Calculated properties

r2SCAN+rVV10 run on ordered AgTe0.5Se0.5 (#8) finished: occupation n_4d per Ag atom = 9.9, barycentre of the filled part of the Ag 4d band referenced to the Fermi energy = -4.48 eV, occupation n_5s per Te atom = 1.8, barycentre of the filled part of the Te 5s band referenced to the Fermi energy = -11.85 eV, occupation n_5p per Te atom = 4.3, barycentre of the filled part of the Te 5p band referenced to the Fermi energy = -3.51 eV
r2SCAN meta-GGA run on CeNiAl (#189) finished: occupation n_3p per Al atom = 2.1, barycentre of the filled part of the Al 3p band referenced to the Fermi energy = -2.48 eV
r2SCAN meta-GGA run on SrHg2Cl6 (#12) finished: Eg (r2SCAN, no SOC) = 2.62 eV
HSE06 hybrid DFT run on Ba3BPS7 (#62) finished: calculated min. direct gap = 3.26 eV, calculated SOC-corrected band gap = 3.26 eV
r2SCAN meta-GGA run on Pd5GeP (#123) finished: imaginary part of the interband dielectric function at 0.5 eV = 28, imaginary part of the interband dielectric function at 0.75 eV = 25, imaginary part of the interband dielectric function at 1 eV = 40, imaginary part of the interband dielectric function at 1.25 eV = 31, imaginary part of the interband dielectric function at 1.5 eV = 30, imaginary part of the interband dielectric function at 2 eV = 30
r2SCAN + SOC run on YAlTiO5 (Pbam) finished: valence-band spin splitting = 0.00 meV, VB spin-splitting coefficient α = 0.00 eV Å, conduction band spin-splitting energy = 0.00 meV, SOC-induced spin-splitting parameter α (conduction band) = 0.00 eV Å
r2SCAN meta-GGA run on Ca4Ag3Sn (#25) finished: imaginary part of the interband dielectric function at 3 eV = 4.3, imaginary part of the interband dielectric function at 5 eV = 3.8
r2SCAN meta-GGA run on Nb4C2SbP (#187) finished: principal EFG component Vzz at the C site = 0.36 ×10²¹ V/m², ηQ(C) = 0.00, principal EFG component Vzz at the Sb site = -16.7 ×10²¹ V/m², ηQ(Sb) = 0.00, unsigned quadrupole coupling constant (QCC) of Sb = 219 MHz, highest nuclear quadrupole resonance frequency of antimony = 65.7 MHz
HSE06 hybrid DFT run on ordered VI0.5Br2.5 (#1) finished: calculated band gap = 2.24 eV
r2SCAN meta-GGA run on Mg4Ag2Ga3 (C2/m) finished: wavelength at the reflectance minimum = 700 nm, reflectance at the dip = 75 %
r2SCAN meta-GGA run on YMgAgAu (F-43m) finished: ⟨q_Bader⟩(Y) = 1.72 e, ⟨q_Bader⟩(Mg) = 1.52 e, ⟨q_Bader⟩(Ag) = -1.25 e, ⟨q_Bader⟩(Au) = -1.99 e
r2SCAN meta-GGA run on Ba2PrRuO6 (#225) finished: occupation n_5p per Ba atom = 5.9, Ba 5p-band center vs. VBM (occupied states) = -11.81 eV, occupation n_5d per Pr atom = 1.5, Pr 5d-band center vs. VBM (occupied states) = -3.07 eV, occupation n_4d per Ru atom = 5.5, Ru 4d-band center vs. VBM (occupied states) = -4.15 eV
r2SCAN meta-GGA run on V2MoCr (#44) finished: total magnetic moment per atom = 0.04 μB per atom
r2SCAN meta-GGA run on CaAu11Si (#12) finished: V/N = 18.7 Å3/atom
r2SCAN+U+rVV10 run on TlSnVBr6 (#149) finished: principal EFG component Vzz at the Tl site = -3.13 ×10²¹ V/m², ηQ(Tl) = 0.00, principal EFG component Vzz at the Sn site = 1.78 ×10²¹ V/m², ηQ(Sn) = 0.00, principal EFG component Vzz at the V site = 0.058 ×10²¹ V/m², ηQ(V) = 0.00
HSE06 hybrid DFT run on SrAlTaO5 (#15) finished: calculated min. direct gap = 5.63 eV, calculated SOC-corrected band gap = 5.47 eV, calculated minimum vertical band gap in the presence of SOC = 5.57 eV